{"formula": "SrCa4P8", "sg": "C2/m", "case": "interstitial H atom, in the growth that favours it most", "xc": "r2SCAN with HSE06 band edges", "remark": "further charges may be stable", "defect formation enthalpy with the Fermi energy at midgap [eV]": 1.12}
{"formula": "CsErCdTe3", "sg": "Cmcm", "case": "interstitial H atom, in the growth that favours it most", "xc": "r2SCAN+rVV10 with HSE06 band edges", "remark": "further charges may be stable", "defect formation enthalpy with the Fermi energy at midgap [eV]": 1.82}
{"formula": "Ca4(CN2)N2", "sg": "Pnma", "case": "interstitial Ca, in the growth that favours it most", "xc": "r2SCAN with HSE06 band edges", "remark": "further charges may be stable", "defect formation enthalpy with the Fermi energy at midgap [eV]": 3.03}
{"formula": "Y2TeSe2", "sg": "Immm", "case": "vacancy on the Y sublattice, in the growth that favours it most", "xc": "r2SCAN+rVV10 with HSE06 band edges", "defect formation enthalpy with the Fermi energy at midgap [eV]": 2.81}
{"formula": "Cu4SiP8", "sg": "I41/a", "case": "P-site N, site 16f at 0.09 0.14 0.37, in the growth that favours it most", "xc": "r2SCAN with HSE06 band edges", "defect formation enthalpy with the Fermi energy at midgap [eV]": 2.44}
{"formula": "YScO3 (yttrium scandate)", "sg": "P63cm", "case": "interstitial Sc, in the growth that favours it most", "xc": "r2SCAN with HSE06 band edges", "defect formation enthalpy with the Fermi energy at midgap [eV]": -1.21}
{"formula": "ZrS3 (zirconium trisulfide)", "sg": "P21/m", "case": "S-site Cl, site 2e at 0.74 0.25 0.45, in the growth that favours it most", "xc": "r2SCAN+rVV10 with HSE06 band edges", "defect formation enthalpy with the Fermi energy at midgap [eV]": 0.46}
{"formula": "K2Ge(IO3)6", "sg": "R-3", "case": "O-site Cl, site 18f at 0.05 0.57 0.36, in equilibrium with the phases into which the crystal would decompose", "xc": "r2SCAN with HSE06 band edges", "remark": "further charges may be stable", "defect formation enthalpy with the Fermi energy at midgap [eV]": 2.55}
{"formula": "LN-type zinc metatitanate", "case": "Zn-on-Ti antisite, in the growth that favours it most", "xc": "r2SCAN with HSE06 band edges", "defect formation enthalpy with the Fermi energy at midgap [eV]": 0.57}
{"formula": "Ga4SnS7", "sg": "Pc", "case": "Ga vacancy, site 2a at 0.5 0.07 0.0, in the growth that favours it most", "xc": "r2SCAN with HSE06 band edges", "remark": "further charges may be stable", "defect formation enthalpy with the Fermi energy at midgap [eV]": 1.51}
{"formula": "MgBeSn2P4", "sg": "I-4", "case": "vacancy on the Sn sublattice, site 2d at 0 0.5 0.75, in the growth that favours it most", "xc": "r2SCAN with HSE06 band edges", "remark": "further charges may be stable", "defect formation enthalpy with the Fermi energy at midgap [eV]": 1.91}
{"formula": "RbH2PO3", "sg": "P21/c", "case": "N on O's site, site 4e at 0.33 0.13 0.76, in equilibrium with the phases into which the crystal would decompose", "xc": "r2SCAN with HSE06 band edges", "defect formation enthalpy with the Fermi energy at midgap [eV]": 1.77}
{"formula": "ordered MgSn0.5Ge0.5P2", "sg": "I-4", "case": "Sn-site Sb, in the growth that favours it most", "xc": "r2SCAN with HSE06 band edges", "defect formation enthalpy with the Fermi energy at midgap [eV]": 1.08}
{"formula": "C16H13ClO2S", "sg": "P-1", "case": "F on O's site, site 2i at 0.31 0.68 0.3, in equilibrium with the phases into which the crystal would decompose", "xc": "r2SCAN+rVV10 with HSE06 band edges", "defect formation enthalpy with the Fermi energy at midgap [eV]": 0.56}
{"formula": "Ca2BiO2(AsO4)", "sg": "Cmc21", "case": "interstitial O, in the growth that favours it most", "xc": "r2SCAN with HSE06 band edges", "remark": "further charges may be stable", "defect formation enthalpy with the Fermi energy at midgap [eV]": 1.20}
{"formula": "Cu3AsS4", "sg": "I-42m", "case": "As-site Mo, in the growth that favours it most", "xc": "r2SCAN with HSE06 band edges", "defect formation enthalpy with the Fermi energy at midgap [eV]": 1.11}
{"formula": "Aurivillius-phase Bi2W2O9", "sg": "Pbcn", "case": "interstitial O, in the growth that favours it most", "xc": "r2SCAN with HSE06 band edges", "remark": "further charges may be stable", "defect formation enthalpy with the Fermi energy at midgap [eV]": 2.77}
{"formula": "příbramite (copper antimony diselenide)", "case": "interstitial H atom, in the growth that favours it most", "xc": "r2SCAN+rVV10 with HSE06 band edges", "defect formation enthalpy with the Fermi energy at midgap [eV]": 1.63}
{"formula": "defect chalcopyrite zinc gallium selenide", "sg": "I-4", "case": "Zn-on-Ga antisite, site 2b at 0 0 0.5, in the growth that favours it most", "xc": "r2SCAN with HSE06 band edges", "remark": "further charges may be stable", "defect formation enthalpy with the Fermi energy at midgap [eV]": 0.18}
{"formula": "ordered CdSnAs0.5P1.5", "sg": "C2", "case": "P-site O, site 2b at 0 0.75 0.5, in the growth that favours it most", "xc": "r2SCAN+rVV10 with HSE06 band edges", "remark": "further charges may be stable", "defect formation enthalpy with the Fermi energy at midgap [eV]": 1.65}
{"formula": "As2Se3 (arsenic triselenide)", "sg": "P-1", "case": "As-on-Se antisite, site 2i at 0.23 0.38 0.24, in the growth that favours it most", "xc": "r2SCAN+rVV10 with HSE06 band edges", "defect formation enthalpy with the Fermi energy at midgap [eV]": 0.98}
{"formula": "In2TeSe4", "sg": "I4/m", "case": "Se-on-In antisite, in the growth that favours it most", "xc": "r2SCAN+rVV10 with HSE06 band edges", "remark": "further charges may be stable", "defect formation enthalpy with the Fermi energy at midgap [eV]": 1.26}
{"formula": "ordered Mg0.4Cd0.6Se", "sg": "I-4m2", "case": "Se-site N, site 4f at 0 0.5 0.65, in the growth that favours it most", "xc": "r2SCAN+rVV10 with HSE06 band edges", "remark": "further charges may be stable", "defect formation enthalpy with the Fermi energy at midgap [eV]": 2.48}
{"formula": "Li5La5Si4N12", "sg": "P-4b2", "case": "interstitial H, in the growth that favours it most", "xc": "r2SCAN with HSE06 band edges", "remark": "further charges may be stable", "defect formation enthalpy with the Fermi energy at midgap [eV]": 0.59}